MoO2(acac)2* → MoO(acac)2* + O* on the Mo(110) surface carrying 14.3 adsorbed Zn per nm² (1.75 nm² cell, acac: acetylacetonate) was studied in RPBE//rev-vdW-DF2, where its apparent activation energy relative to the gas-phase reactant equals 2.26 eV.
A Ga atom (bonded to 6 O; 2.57 Å from the defect) at interstitial H (charge -1; as a hydroxyl; nearest metals Ga at 2.5 Å, Ga at 2.6 Å, In at 2.9 Å, In at 3.1 Å and Ga at 3.3 Å) in amorphous In-Ga-O with In:Ga = 1:2 was studied in LAK on r²SCAN geometries (remark: such values missed their lab check; a learned potential made the glass; it may ionize in a larger cell; metals trap two of the electrons, and in HSE06 such forms are almost never as stable as charge +1), where its ⁷¹Ga quadrupolar coupling constant C_Q equals -12.0 MHz.